First-principles data

HISS gives a boron–phosphorus defect pair (B_Si–P_Si) in α-quartz SiO2 (μ_tot(q = -1) = 1 μB, μ_tot(q = -2) = 0 μB, q = -1 in a metastable atomic configuration) (remark: one charge is never the lowest (negative U); the pair isn't bound at some charges; one vibration describes it poorly; such barriers missed their lab check, and real ones can be far lower) a classical capture barrier from the configuration-coordinate curves (electron capture at charge -1) of 0.12 eV, a Marcus capture barrier (electron capture at charge -1) of 0.05 eV and a Marcus capture barrier (hole capture at charge -2) of 1.00 eV.
HISS gives Si on C's site next to a vacancy of C in 4H-SiC (space group P63mc) (on the hexagonal site of C and the quasi-cubic site of C, net spin 1 μB at charge +1 and 0 μB at charge 0, in a metastable form at charge +1) (remark: such barriers missed their lab check, and real ones can be far lower) a classical capture barrier from the configuration-coordinate curves (electron capture at charge +1) of 1.51 eV, a Marcus capture barrier (electron capture at charge +1) of 0.77 eV and a Marcus capture barrier (hole capture at charge 0) of 0.31 eV.
HSE predicts that Sr on Hf's site in HfZrO4 (space group Pc) (net spin 1 μB at charge +1 and 0 μB at charge 0) (remark: the same atoms are lower as another defect; such barriers missed their lab check, and real ones can be far lower) has a classical capture barrier from the configuration-coordinate curves (electron capture at charge +1) of 1.65 eV.
r²SCAN gives C on O's site in monoclinic ZrO2 (space group P21/c) (on the O site with 4 Zr neighbours at a mean 2.21 Å, net spin 1 μB at charge +1 and 0 μB at charge 0, in a metastable form at charge +1) (remark: one charge is never the lowest (negative U); such barriers missed their lab check, and real ones can be far lower) a classical capture barrier from the configuration-coordinate curves (electron capture at charge +1) of 0.28 eV and a Marcus capture barrier (electron capture at charge +1) of 0.20 eV.
HSE gives a technetium-for-indium substitution in c-In2O3 (6-fold O-coordinated In site, mean distance 2.18 Å, total magnetic moment 2 μB for q = +2 and 3 μB for q = +1, metastable configuration for q = +2) (remark: the host also self-traps holes; from an extrapolated curve; such barriers missed their lab check, and real ones can be far lower) a classical capture barrier from the configuration-coordinate curves (hole capture at charge +1) of 0.00 eV.
HSE gives a nickel interstitial in monoclinic HfO2 (net spin moment: 1 μB for charge +1, 0 μB for charge 0) (remark: a lower electronic state was found; one vibration describes it poorly; such barriers missed their lab check, and real ones can be far lower) a classical capture barrier from the configuration-coordinate curves (electron capture at charge +1) of 0.30 eV and a Marcus capture barrier (electron capture at charge +1) of 0.07 eV.
r²SCAN predicts that a carbon–germanium defect pair (C_Si–Ge_Si) in beta-Si3N4 (μ_tot(q = -2) = 0 μB, μ_tot(q = -3) = 1 μB, q = -2 in a metastable atomic configuration) (remark: one charge is never the lowest (negative U); one vibration describes it poorly; such barriers missed their lab check, and real ones can be far lower) has a classical capture barrier from the configuration-coordinate curves (electron capture at charge -2) of 0.81 eV.
r²SCAN gives a germanium divacancy (V_Ge–V_Ge) in zincblende SiGe (ordered compound, not a random alloy, M_tot(q = 0) = 0 μB, M_tot(q = -1) = 1 μB) (remark: the same atoms are lower as another defect; the spin is unsure; may be a broken-symmetry spin state; from an extrapolated curve; such barriers missed their lab check, and real ones can be far lower) a classical capture barrier from the configuration-coordinate curves (hole capture at charge -1) of 0.12 eV.
DD-r²SCAN predicts that Hf on Ga's site next to a vacancy of O in β-Ga2O3 (space group C2/m) (on the Ga site with 6 O neighbours at a mean 2.00 Å and the O site with 3 Ga neighbours at a mean 1.87 Å, net spin 1 μB at charge +2 and 0 μB at charge +1, in a metastable form at charge +2) (remark: one charge is never the lowest (negative U); the pair isn't bound at some charges; such barriers missed their lab check, and real ones can be far lower) has a classical capture barrier from the configuration-coordinate curves (electron capture at charge +2) of 0.52 eV and a Marcus capture barrier (electron capture at charge +2) of 0.51 eV.
r²SCAN gives an antimony-for-nitrogen substitution in wurtzite AlN (net spin moment: 0 μB for charge 0, 1 μB for charge -1) (remark: one charge would lose its carrier to a band; such barriers missed their lab check, and real ones can be far lower) a classical capture barrier from the configuration-coordinate curves (electron capture at charge 0) of 0.32 eV.
HISS predicts that Se on As's site next to a vacancy of As in zinc-blende GaAs (space group F-43m) (net spin 1 μB at charge +1 and 0 μB at charge 0) (remark: one charge is never the lowest (negative U); one vibration describes it poorly; from an extrapolated curve; such barriers missed their lab check, and real ones can be far lower) has a classical capture barrier from the configuration-coordinate curves (hole capture at charge 0) of 0.00 eV and a Marcus capture barrier (hole capture at charge 0) of 0.00 eV.
HSE gives a carbon–fluorine defect pair (C_i–F_i) in c-Si (net spin moment: 1 μB for charge 0, 0 μB for charge -1) (remark: such barriers missed their lab check, and real ones can be far lower) a classical capture barrier from the configuration-coordinate curves (electron capture at charge 0) of 0.21 eV, a Marcus capture barrier (electron capture at charge 0) of 0.21 eV and a Marcus capture barrier (hole capture at charge -1) of 0.96 eV.